Computed values

self-standing graphene sheet, one impact of a neutral 25 eV Xe atom, incident along the normal, aimed at a point 0.1 Å from the highest C atom, on a line that passes 0.10 Å from C at the top and 1.36 Å from C at the top, slab at 0 K, at the moment of the greatest force on the projectile
functional: r2SCAN
remark: not checked against measurements; one trajectory, not a mean
system potential energy measured from that of the unperturbed target and the free projectile: 9.02 eV

bare amorphous InGaZnO4, one impact of a neutral 15 eV Ar atom, incident along the normal, aimed at a point 0.1 Å from the highest In atom, on a line that passes 1.69 Å from O at the top and 0.10 Å from In 1.2 Å below the top, slab at 0 K, at the moment of the greatest force on the projectile
functional: PBEsol on r2SCAN geometries
remark: not checked against measurements; one trajectory, not a mean; a learned potential made the glass
system potential energy measured from that of the unperturbed target and the free projectile: 10.21 eV

reorganized amorphous Si3N4 network with fluorine and NH present, one impact of a neutral 50 eV Ar atom, incident at 55° from the normal, on a line that passes 0.90 Å from H 0.7 Å above the top and 0.89 Å from N at the top, slab at 0 K, at the moment of the greatest force on the projectile
functional: r2SCAN+rVV10 on r2SCAN geometries
remark: not checked against measurements; one trajectory, not a mean; a learned potential made the glass
system potential energy measured from that of the unperturbed target and the free projectile: 13.89 eV

α-cristobalite SiO2 (101), 4.9 OCH3 nm⁻², one impact of a neutral 25 eV Ar atom, incident along the normal, aimed at a point 0.1 Å from the highest Si atom, on a line that passes 1.24 Å from H 1.9 Å above the top and 1.33 Å from C 0.8 Å above the top, slab at 0 K, at the moment of the greatest force on the projectile
functional: r2SCAN
remark: not checked against measurements; one trajectory, not a mean
system potential energy measured from that of the unperturbed target and the free projectile: 6.96 eV

Si0.5Ge0.5(100)-(2×1), with one Cl on each dimer atom, one impact of a neutral 25 eV Kr atom, incident along the normal, on a line that passes 0.53 Å from Cl 2.0 Å above the top and 1.22 Å from Ge at the top, slab at 0 K, at the moment of the greatest force on the projectile
functional: r2SCAN
remark: not checked against measurements; one trajectory, not a mean
system potential energy measured from that of the unperturbed target and the free projectile: 9.25 eV

m-HfO2(-111) fluorinated to 18.3 F atoms/nm², one impact of a neutral 50 eV Ne atom, incident along the normal, on a line that passes 1.14 Å from F 1.0 Å above the top and 1.30 Å from Hf 0.5 Å below the top, slab at 0 K, at the moment of the greatest force on the projectile
functional: r2SCAN
remark: not checked against measurements; one trajectory, not a mean
system potential energy measured from that of the unperturbed target and the free projectile: 23.06 eV

Si(100)-(2×1), with one Cl on each dimer atom, one impact of a neutral 25 eV He atom, incident along the normal, aimed at a point 0.1 Å from the highest Si atom, on a line that passes 0.75 Å from Cl 1.9 Å above the top and 0.10 Å from Si at the top, slab at 0 K, at the moment of the greatest force on the projectile
functional: RPBE on r2SCAN geometries
remark: not checked against measurements; one trajectory, not a mean
system potential energy measured from that of the unperturbed target and the free projectile: 17.62 eV

monolayer hexagonal BN (h-BN), freestanding, one impact of a neutral 25 eV Xe atom, incident along the normal, on a line that passes 0.71 Å from B at the top and 0.73 Å from N at the top, slab at 0 K, at the moment of the greatest force on the projectile
functional: r2SCAN
remark: not checked against measurements; one trajectory, not a mean
system potential energy measured from that of the unperturbed target and the free projectile: 8.06 eV

initially bare TiN(100), after adding 8.4 Cl per nm², one impact of a neutral 25 eV Ar atom, incident along the normal, aimed at a point 0.1 Å from the highest atom, which is Cl, on a line that passes 0.10 Å from Cl 2.2 Å above the top and 0.10 Å from Ti at the top, slab at 0 K, at the moment of the greatest force on the projectile
functional: PBEsol on r2SCAN geometries
remark: not checked against measurements; one trajectory, not a mean
system potential energy measured from that of the unperturbed target and the free projectile: 12.86 eV